Simulation summary

Zn substituting for Ir (Zn_{Ir}) in Cr₃Ir [Pm-3n] (sublattice concentration 1/8) was studied in r2SCAN+rVV10+SOC, where its near-Fermi-level density of states (DOS, window half-width ≈ 0.4 eV) equals 1.187 states/eV per atom.
TiTa₈ [I4/mmm] was studied in r2SCAN+SOC, where its near-Fermi-level density of states (DOS, window half-width ≈ 0.2 eV) equals 1.484 states/eV per atom.
BaW₃Se₃ [P6₃/m] was studied in PET-MAD-S 1.6 (machine-learned potential), where its elastic modulus C44 equals 34.81 GPa, its maximum phonon frequency at Γ (simulation cell) equals 224.0 cm^-1, its Poisson's ratio νH in the Hill approximation equals 0.268, its isotropic aggregate VP equals 3.115 km/s, its S-wave velocity of the polycrystalline material equals 1.753 km/s and its θD from elastic constants equals 204.7 K.
The (110) surface plane of Ta₃Ni₂ [I4/mmm] (8.9 Å thick film) was studied in r2SCAN+rVV10, where its electron work function equals 4.75 eV.
Ti4Ta4C7N [C2/m] (close pair) was studied in PET-OMat-S (machine-learned potential), where its pair interaction energy (negative = attractive) equals 0.011 eV.
A neutral Ti-on-Ta antisite (Ti_{Ta}) in Ti₂Ta₃Ge₃ [P6₃/mcm] (calculated in a cell of 32 atoms) was studied in HSE06 hybrid DFT (remark: doubtful: the cells may differ in a second way, such as a distortion that only some of them made, so their differences needn't come from the stated change), where its near-Fermi-level density of states (DOS, window half-width ≈ 0.4 eV) equals 0.482 states/eV per atom.
The (100) surface of SrZnSb2 [I4/mmm] (6.5 Å film) was studied in HISS, where its calculated energy band gap equals 0.00 eV.
Within SG4, a neutral Zr-on-Sn antisite (Zr_{Sn}) (site 1 of 2) in ZrTaSn₂S₈ [P2/m] (calculated in a cell of 24 atoms) is found to have a near-Fermi-level density of states (DOS, window half-width ≈ 0.4 eV) of 0.279 states/eV per atom.
A neutral La monovacancy (V_{La}) (next to 8 La and 4 Mg) in MgLa₂Y [P4mm] (calculated in a cell of 32 atoms) was studied in r2SCAN meta-GGA, where its mean radial shift ⟨Δr⟩ of the defect's first neighbours (negative if inward) equals -0.003 Å and its largest atomic shift in the host crystal equals 0.348 Å.
Te substituting for Br (Te_{Br}) in CuAs₇PS₇Br [P2₁/c] (sublattice concentration 1/4) was studied in optB88-vdW (remark: doubtful: it includes the strain energy of another functional's geometry), where its energy of substitution equals 2.15 eV.
A neutral I monovacancy (V_{I}) (site 2 of 2) in Na₂LaTlI₆ [R3] (calculated in a cell of 30 atoms) was studied in MS2, where its total spin magnetic moment of the cell equals 1 μ_B and its maximum spin magnetic moment on a single atom equals 0.198 μ_B.
Within PET-MAD-S 1.6 (machine-learned potential), Zn₅S₃Se₂ [Imm2] is found to have a volume per atom of 20.8 A^3/atom.
Within HSE12, FeAlGe [P4₂/mmc] is found to have a bulk modulus B0 of 165 GPa.
A neutral interstitial H atom (Hᵢ) in Ge₉C [Cm] (calculated in a cell of 30 atoms) was studied in DFT-LDA, where its near-Fermi-level density of states (DOS, window half-width ≈ 0.4 eV) equals 0.122 states/eV per atom.
Within DFT-LDA, Sb₆S₄Se₂Te₃ [Cm] (remark: doubtful: it includes the strain energy of another functional's geometry) is found to have a formation energy of -0.24 eV atom⁻¹.
Within DFT (PBEsol), the (110) surface plane of PtAgCu₂ [P4/mmm] (7.9 Å thick film) is found to have a specific surface energy of 1.74 J/m^2.
Within EAM (force field), W₅Mo₃ [R32] (remark: without LO-TO splitting) is found to have a highest-frequency Γ mode without LO–TO splitting of 316 cm^-1.
Within DFT (PBEsol), Ag substituting for Mg (Ag_{Mg}) (5-fold site) in Mg₅Si₃ [I4/mcm] (sublattice concentration 1/40) is found to have a lattice parameter a of 6.740 Å, a unit-cell edge length c of 13.41 Å, an average distance from the dopant site to its 5 nearest neighbors of 2.820 Å and a change in cell volume per atom of -0.472 %.
Within PET-OMAD-S (machine-learned potential), Zn substituting for Cu (Zn_{Cu}) (next to 4 As and 6 Cu) in CaCu₄As₂ [R-3m] (sublattice concentration 1/16) is found to have an energy of substitution of 0.06 eV.
Pd substituting for Pt (Pd_{Pt}) in Ca₃Pt₂In₃ [P31m] (sublattice concentration 1/6) was studied in HSE06 hybrid DFT, where its near-Fermi-level density of states (DOS, window half-width ≈ 0.4 eV) equals 0.442 states/eV per atom.
Ga substituting for Si (Ga_{Si}) (10-fold site) in Co₂AuSi₄ [R-3m] (sublattice concentration 1/16) was studied in DFT-LDA (remark: doubtful: it includes the strain energy of another functional's geometry), where its energy of substitution equals 0.83 eV.
Within PET-OMAD-S (machine-learned potential), the (110) surface plane of Ti₃Ru [P4/mmm] (8.6 Å thick film) is found to have a specific surface energy of 1.92 J/m^2.
Within r2SCAN meta-GGA, Lu3AlN [Pm-3m] is found to have a lattice parameter a of 4.620 Å, a volumetric mass density of 9.528 g cm⁻³, a mean nearest-neighbour distance of 2.501 Å and an average distance d_avg from Lu to the 2 nearest atoms of 2.310 Å.
I substituting for Br in Cs2PoCl2Br4 [I4/mmm] (1 in 16) was studied in r2SCAN meta-GGA, where its calculated largest energy gap near the Fermi level equals 2.842 eV and its calculated highest occupied to lowest unoccupied eigenvalue gap equals 2.842 eV.